[DFT (PBEsol)] BaRh₄Si₄ (space group I4/m), arsenic replacing silicon, site fraction 1/12: substitutional energy = 0.72 eV
[r2SCAN+D3(BJ)] BaPdO₃ (space group C2/m): volume per atom = 14.7 Å^3/atom
[DFT (r2SCAN)] AlNbO4 (space group C2/c), neutral H interstitial, 24-atom cell (remark: doubtful: the result may have an error that comes from the set-up or the analysis): max. atomic spin moment ms = 0.507 μ_B
[SOGGA] Ni₆SnSe₂ (space group I4mm), (100) surface plane, 7.3 Å thin film (remark: doubtful: it includes the strain energy of another functional's geometry): surface energy σ = 1.49 J/m²
[hybrid DFT (HSE06)] Ti₂Ru (space group Cmcm), (010) surface plane, 13.2 Å thin film: workfunction = 4.29 eV
[rev-vdW-DF2] La₃YSb₄ (space group Cmmm), scandium replacing yttrium, site fraction 1/4: density of states N(E) averaged over approximately EF ± 0.4 eV = 0.188 states/eV per atom
[PET-OMat-S (machine-learned potential)] VMnRuCo (space group F4̄3m) (remark: without LO-TO splitting): maximum zone-center phonon frequency (no LO-TO splitting) = 239 cm⁻¹
[DFT (PBEsol)] Ta4AlGe (space group I422), (100) surface, 12.5 Å film: surface energy σ = 2.82 J/m²
[r2SCAN+SOC] Y4As3Te (space group P63/mmc), neutral As vacancy (site 1 of 2), 48-atom cell, from the pure elements: E_form = 4.16 eV
[MACE-MPA-0 (machine-learned potential)] Al₅Si (space group P6̄2m), (101̄0) surface plane, 4.2 Å thin film: surface energy σ = 0.87 J/m²
[DFT (r2SCAN)] Nb4MoGe3 (space group I4/mcm), (101) surface, 4.5 Å film: density of states N(E) averaged over approximately EF ± 0.2 eV = 0.646 states/eV per atom
[r2SCANh] tetragonal InTe, tin replacing indium (4-fold site), site fraction 1/16: max. atomic spin moment ms = 0.121 μ_B
[hybrid DFT (HSE06)] Pd, substitutional vanadium atom, site fraction 1/27: substitutional energy = -2.30 eV
[DFT (PBEsol)] MnIr₅, film with its surfaces parallel to the (010) planes, t ≈ 11 Å, outermost Ir atoms replaced with Rh: workfunction = 5.00 eV
[r2SCAN+SOC] NbWTi₄Si₂C₈ (space group Pm): density of states N(E) averaged over approximately EF ± 0.4 eV = 0.296 states/eV per atom
[DFT (r2SCAN)] Y₅Pd₄Ga (space group P4/mmm), (110) surface plane, 9.8 Å thin film: mean NN distance = 2.886 Å, film thickness t from the outermost nuclear positions = 7.560 Å, smallest interatomic separation = 2.800 Å
[mBEEF] Mo₂ReSnS₈ (space group Cm), antimony replacing molybdenum, site fraction 1/4: density of states N(E) averaged over approximately EF ± 0.4 eV = 0.210 states/eV per atom
[r2SCAN+D3(BJ)] Zr₂Ti₂TeSe₄S₃ (space group Pm): density of states N(E) averaged over approximately EF ± 0.4 eV = 0.238 states/eV per atom, formation energy referenced to the P2/m phases of ZrTiSe₂S₂ and ZrTiTe₂Se₂ = 3.220 meV/atom
[DFT (r2SCAN)] Ca₂NiAgC (space group P4/mmm), lithium replacing nickel, 25% Li-doped: density of states N(E) averaged over approximately EF ± 0.4 eV = 0.387 states/eV per atom
[MACE-MPA-0 (machine-learned potential)] GdZnPO (space group R3̄m), (112̄0) surface plane, 3.9 Å thin film: surface energy σ = 0.97 J/m²
[DSH] wurtzite BeO, silicon replacing beryllium, site fraction 1/24: theoretical energy gap between occupied and unoccupied states = 5.938 eV
[PET-OMat-S (machine-learned potential)] NbNi₂Si₂ (space group I4/mmm), (100) surface plane, 3.6 Å thin film: surface energy σ = 2.18 J/m²
[LAK] SnGeSeTe (space group R3m), (11-20) surface, 8.4 Å film: ionization energy = 4.87 eV
[rVV10] GaAlSeS (space group P3m1), two-dimensional crystal, number of layers: 1: directionally averaged hole effective mass (harmonic mean) = 0.260 mₑ
[DFT (r2SCAN)] Cs₂Ni₃Te₄ (space group Fmmm): theoretical minimum direct energy gap = 0.778 eV
[hybrid DFT (HSE06)] ScTi₂Sb (space group Cmcm): theoretical bandgap energy = 0.00 eV
[r2SCAN+D3(BJ)-ATM] Ca₉Sn₃O₂ (space group P3̄m1), neutral missing calcium atom (14-fold site), 28-site supercell: total magnetization of the cell = 2 μ_B, max. atomic spin moment ms = 0.042 μ_B
[r2SCANh] CaAgBi (space group Cmc2₁): theoretical bandgap energy = 0.34 eV
[PBEsol+DMFT] Ta4NiPt (space group I422): largest paramagnetic-state d-shell local moment at long times = 0.036 μ_B, largest instantaneous d-electron local moment = 1.078 μ_B, mass enhancement factor = 1.028
[DFT (PBEsol)] Mg2Ir2Al (space group Immm): volume per atom = 16.7 Å^3/atom
[hybrid DFT (HSE06)] LaAuZnAs2 (space group P3m1), In substituting for Zn, 1 in 9: substitutional energy = 0.87 eV
[DFT-LDA] Zn₃Al (space group R3̄m), (112̄0) surface plane, 8.4 Å thin film: density of states N(E) averaged over approximately EF ± 0.2 eV = 0.293 states/eV per atom